Simulation summary

amorphous HfO2 with 6.7 OH per nm², tris(cyclopentadienyl)lanthanum adsorbed on a full inhibitor layer of aniline (bound by aniline + OH* → C6H6N* + H2O; 4.2 per nm²), less one molecule per cell,, 1.19 nm² cell
functional: transition-state theory on rev-vdW-DF2//r2SCAN+rVV10
remark: not checked against measurements; one patch of a glass that a learned potential made; with estimated vibrations
Arrhenius activation energy E<sub>a</sub>,des for desorption of the intact molecule, T = 250 °C: 0.89 eV
log10[k<sub>des</sub>,mol (s⁻¹)] at 150 °C: 9.2
log10[k<sub>des</sub>,mol (s⁻¹)] at 250 °C: 11.2
log10[k<sub>des</sub>,mol (s⁻¹)] at 350 °C: 12.6

bare (0001) face of ruthenium, bis(acetylacetonato)dicarbonylruthenium adsorbed on a full inhibitor layer of acetylacetone (enol) (bound by Hacac → C5H7O2* + ½ H2; 2.5 per nm²), slab cell with a surface area of 1.57 nm²
functional: transition-state theory on optB88-vdW//r2SCAN+rVV10
remark: not checked against measurements; the adsorbed precursor has a lower state, perhaps behind a barrier; the inhibitors move aside, over an unknown barrier; with estimated vibrations
Arrhenius activation energy E<sub>a</sub>,des for desorption of the intact molecule, T = 250 °C: 1.03 eV
log10[k<sub>des</sub>,mol (s⁻¹)] at 150 °C: 8.1
log10[k<sub>des</sub>,mol (s⁻¹)] at 250 °C: 10.5
log10[k<sub>des</sub>,mol (s⁻¹)] at 350 °C: 12.1